With r2SCAN+rVV10, we obtain for tetragonal NdSF(001) grown on cubic CdSe(100) a work of separation of 0.31 J/m², a shortest distance across of 2.77 Å and an interface dipole of -0.46 eV.
With r2SCAN+rVV10, we obtain for P4/mmm MnPd(110) on Im-3m Mo(110) a work of separation of 3.92 J/m², a shortest distance across of 2.60 Å and a contact potential of -0.35 eV.